formula & case & method & remark & result \\
\hline
SiO$_2$ on strained Si$_{0.75}$Ge$_{0.25}$(001), lattice-matched in-plane to Si & Si dangling bond (backed by two Si and one Ge, a centre of the Pb family) near the interface, 0.9 Å into the Si0.75Ge0.25 from interface 1, total charge -1, reaction: Si-H + H in a bond of the channel → bare Si + H2 & HISS & one path at one site in one model; the bonds that change differ from those named; the products have a lower arrangement; the same calculation in HSE06 missed its lab check & reverse barrier 0.87 eV; ΔE = E$_{final}$ − E$_{initial}$ 0.24 eV \\
OH-terminated amorphous SiO$_2$ (4.1 OH nm⁻²) & reaction O-[C5H13O2Si]* + RuCp2 → O-Ru(C5H5)* + [C5H13O2Si]C5H5 (RuCp2 = bis(cyclopentadienyl)ruthenium) at a full inhibitor layer of trimethoxy(propyl)silane (bound by Si(nPr)(OMe)3 + H* → SiC5H13O2* + CH4O; 2.8 per nm²), less one molecule per cell,, slab cell with a surface area of 1.45 nm² & ωB97M-V//r2SCAN+rVV10 & not checked against measurements; one patch of a glass that a learned potential made; the slab has a lower form & energy of the adsorbed products relative to the separated reactants 3.00 eV \\
Si(OH)$_3$-OGe(OH)$_3$ + H2O (aqueous Si–O cleavage, SiGe oxide cluster model) & in neat water with 3 additional explicit waters, associative route & B3LYP-D4/C-PCM & this method missed its lab check & Gibbs energy change at 25 °C on going from the structure at the foot of the ωB97M-V barrier to the one at its top 76.0 kJ/mol \\
baddeleyite-type HfO$_2$ & complex of magnesium substituting for hafnium and hydrogen at an interstitial site, charge 0, spin 1/2, about C1 symmetry, nucleus: O with 1 H at 1.69 Å, 2 Hf at 2.06 to 2.10 Å and 1 Mg at 2.11 Å, 2.7 Å from the atom with the most spin & DFT-HSE06 & this charge is never the stable one & ¹⁷O isotropic hyperfine coupling constant -8.35 MHz; b(¹⁷O) in A∥ = a + 2b -6.02 MHz; ¹⁷O NQCC 1.16 MHz; nuclear quadrupole coupling asymmetry η 0.71; net unpaired spin inside the atomic Voronoi polyhedron 0.034 electrons; s-orbital spin population in the atom's PAW sphere 0.001 electrons \\
amorphous phase of In-Ga-Zn-O with 1:3:6 cation stoichiometry & O atom (bonded to 1 In, 1 Ga and 1 Zn at 1.85 to 2.09 Å), defect-free, melt-quenched sample 1 & DFT-r2SCAN & such values missed their lab check; a learned potential made the glass & ¹⁷O C_Q 4.17 MHz; asymmetry parameter of the nuclear quadrupole interaction 0.71 \\
SiH$_3$(NiPr$_2$)/α-Al$_2$O$_3$(0001) (clean surface) & coverage 0.73 per nm², reacted: split into SiC6H16N (on Al and O) and H (on Al), 1 Si-H bond opened & r2SCAN+rVV10 & not checked against measurements; other products may be lower & reactive adsorption energy relative to the gas-phase molecule (negative = exothermic) -2.17 eV \\
clean Mo(110) surface & tricarbonyl(cycloheptatriene)molybdenum adsorbed on a full inhibitor layer of bis(dimethylamino)dimethylsilane (bound by SiMe2(NMe2)2 → SiC6H17N2* + ½ H2; 2.0 per nm²), less one molecule per cell,, slab cell with a surface area of 1.54 nm² & rev-vdW-DF2//r2SCAN+rVV10 & not checked against measurements; the adsorbed molecule has taken so much charge that it has all but reacted & molecular adsorption energy (negative if bound) -5.26 eV \\
clean Pt(111) surface & one impact of a neutral 4 eV Xe atom, 45° off normal, 0 K slab, initial line of flight 1.61 and 1.20 Å from two Pt atoms of the top layer, depth z positive into the slab from the outermost host atom & r2SCAN molecular dynamics & one trajectory, not a mean & E$_{kin}$ of the projectile at 1.3 fs 4.06 eV; E$_{kin}$ of the projectile at 27.2 fs 4.10 eV; E$_{kin}$ of the projectile at 53.6 fs 4.12 eV; E$_{kin}$ of the projectile at 80.1 fs 4.05 eV; E$_{kin}$ of the projectile at 107.2 fs 3.53 eV; E$_{kin}$ of the projectile at 130.8 fs 2.62 eV \\